DFT results

D019 GaFe$_3$ by DFT-r2SCAN -> largest atomic moment 2.61 μB, magnetisation 1.77 T, size of the spin polarisation at Fermi level 22 %, lead of parallel spins over the best other order 61 meV per magnetic atom [experimental value: GaFe3 (Fm-3m): ordered moment 1.5 μB (for Fe, 298 K, site A)]
orthorhombic Sn$_6$TlCo$_2$La$_3$ in Cmmm by r²SCAN+rVV10 (remark: the magnetic order is undecided) -> largest atomic moment 0.76 μB, magnetisation 0.06 T, size of the spin polarisation at Fermi level 20 %, lead of parallel spins over the best other order 3 meV per magnetic atom